Simulation summary

Formula & Symmetry & System & Functional & Energy of formation [eV] \\
\hline
GaSnO₂ & R3̄m, rhombohedral & V_Ga⁰, Ga-rich & r2SCAN meta-GGA & 3.61 \\
Ni₄Mn₃ScTi₈O₂₄ & R3, rhombohedral & V_O⁰, O-rich & r2SCAN meta-GGA & 5.42 \\
TaMo₂Ga₂B₄ & Immm, orthorhombic & V_Ga⁰, Ga-rich & r2SCAN meta-GGA & 0.22 \\
FeRh₃Al₄ & P4/mmm, tetragonal & V_Fe⁰, Fe-rich & r2SCAN meta-GGA & 0.68 \\
Hf₁₃Ta₂WC₉N₇ & P4/mmm, tetragonal & V_N⁰, N-rich & r2SCAN meta-GGA & 0.95 \\
Ga2AlN3 & I-4m2 & neutral N vacancy, N-rich & r2SCAN+rVV10 & 4.18 \\
La₆PdI₈ & R3̄, rhombohedral & V_I⁰, I-rich & r2SCAN+rVV10 & 3.02 \\
CrSbSe₃ & Pnma, orthorhombic & V_Sb⁰, Sb-rich & r2SCAN+rVV10 & 2.04 \\
FeGaAlSe₄ & P222, orthorhombic & V_Ga⁰, Ga-rich & r2SCAN meta-GGA & 2.86 \\
LiIn₄Al₃As₆Te₂ & P4̄m2, tetragonal & V_Te⁰, Te-rich & r2SCAN+rVV10 & 1.60 \\
ordered Ga₀.₅Al₀.₅S & C2/c, monoclinic & V_Ga⁰, Ga-rich & r2SCAN+rVV10 & 0.55 \\
MgAl₂N₂ & P6₃/mmc, hexagonal & V_N⁰, N-rich & r2SCAN meta-GGA & 4.78 \\
Sr12GeAs3N4 & Pm & neutral N vacancy, N-rich & r2SCAN meta-GGA & 0.42 \\
TiNiPd2 & Cmcm & neutral Ni vacancy, Ni-rich & r2SCAN meta-GGA & 1.44 \\
rocksalt YN & Fm3̄m, cubic & V_N⁰, N-rich & r2SCAN meta-GGA & 2.89 \\
KBa3BiTe2 & Cc & neutral Te vacancy, Te-rich & r2SCAN meta-GGA & 4.50 \\